First-principles data

- BiCuTi (P6$_3$/mmc): SevenNet-l3i5 (machine-learned potential) (remark: doubtful: it relaxed to a cell whose proportions differ from the given one's by over 8%) incompressibility 101 GPa
- NbP (I4$_1$md), under biaxial strain of -0.8% in the (001) plane: DFT (PBEsol) out-of-plane strain ε$_⊥$ for the (001) orientation 0.845 %
- SnFeBaTe$_4$ (I$\bar{4}$): DFT (PBE) magnetic moment 0.57 μB/atom
- MgSrGe (F$\bar{4}$3m): SevenNet-l3i5 (machine-learned potential) formation energy per atom -0.44 eV per atom
- Co$_2$Ta (Fd$\bar{3}$m): DFT (PBEsol) formation energy per atom -0.26 eV per atom
- Lu$_2$Si$_2$O$_7$ (Fd$\bar{3}$m): DFT (PBEsol) orientationally averaged effective hole mass (harmonic average) 1.317 m_e
- MnWF6 (R-3), +1.6% biaxial strain in the (0001) plane, other dimensions held: DFT (PBE) mean NN distance 2.005 Å, shortest center-to-vertex distance in the F coordination polyhedron 1.988 Å, distance from F to its farthest first-shell neighbor 2.125 Å
- Ga2AlAs2Sb (Cm): PET-OMAD-S+D3(BJ) (machine-learned potential) incompressibility 64 GPa
- WMo4 (Fmmm), +5.4% shear strain between [001] and [010]: EAM (force field) E$_{strain}$ 20.57 meV atom⁻¹, shearing stress 7.577 GPa
- Si3GeN4SeO (P1): PBE+D3(BJ) electron band mass 0.71 m_e
- V$_2$Nd$_2$O$_7$ (Fd$\bar{3}$m), under biaxial strain of +1.5% in the (001) plane: DFT (PBEsol) density 6.365 g/cm³, mean NN distance 2.013 Å, shortest center-to-vertex distance in the Nd coordination polyhedron 2.200 Å, distance from Nd to its farthest first-shell neighbor 2.200 Å, out-of-plane strain ε$_⊥$ for the (001) orientation -1.347 %
- In3GaTe2Se2 (P3m1), +1.6% biaxial strain in the (0001) plane: PET-OMAD-S+D3(BJ) (machine-learned potential) atomic volume 29.5 A^3/atom